At the DFT-LDA level, Sn3Zn2Te5 in R-3m shows a density of states within about 0.2 eV of the Fermi level of 0.160 states/eV per atom.